Simulation summary

Ga5PAs4(11-20) surface in #160, 6.0 Å thick by DFT (PBE) => ionization potential 5.08 eV
WSTe in #160, 2D slab, 2-layer slab by SCAN (remark: doubtful) => ionization potential 3.19 eV
BiAlS3 in P3m1, sheet, 3 layers by PBE+D4 (remark: doubtful) => ionization potential 3.70 eV
WSSe, neutral Se vacancy in a sheet, 36-atom simulation cell, biaxially strained in-plane by -1% by DFT (PBE) (remark: doubtful) => ionization potential 5.09 eV
Sn3GeSe4, 2D slab by revPBE (remark: doubtful) => ionization potential 4.72 eV
Ga2AlAs3 in Imm2, (100) surface, 10.1 Å film by PBE+D3(BJ) => ionization potential 4.99 eV
Sb2Se2Te, neutral Se vacancy (3-fold site) in a sheet, 35-atom simulation cell, biaxially strained in-plane by -1.5% by WC (remark: doubtful) => ionization potential 5.09 eV
In2GaAs2Sb(010) surface in #44, 6.4 Å thick by WC => ionization potential 4.56 eV
ZrSnS4, sheet by DFT-LDA => ionization potential 6.63 eV
GaAlNP(11-20) surface in #156, 7.1 Å thick by RPBE => ionization potential 5.18 eV
B1 CsCl(001) surface, 6.9 Å thick by DFT-LDA => ionization potential 5.89 eV [expt.: CsCl (Pm-3m): ionisation energy 7.71 eV (photoelectric threshold)]
ZnSiN2 in R3m, (11-20) surface, 4.6 Å film by HSE06@PBE => ionization potential 6.55 eV